Simulation summary

Task: estimate the TASK result for substitutional In on an Si site near the amorphous SiO2/amorphous InGaZnO4 interface (layer: amorphous SiO2, distance from interface 2: 0.3 Å, bonded atoms: 4 O) (remark: one site in one model; shallow levels aren't counted).
Answer: stable charge state across the a-InGaZnO4 band gap -1 e

Q: What does r²SCAN give for substitutional Ti on an Ga site near the amorphous Al2O3/amorphous InGaZnO4 interface (layer: amorphous InGaZnO4, distance from interface 2: 0.5 Å, bonded atoms: 5 O) (remark: one site in one model; shallow levels aren't counted)?
A: The stable charge state across the a-InGaZnO4 band gap is 1 e.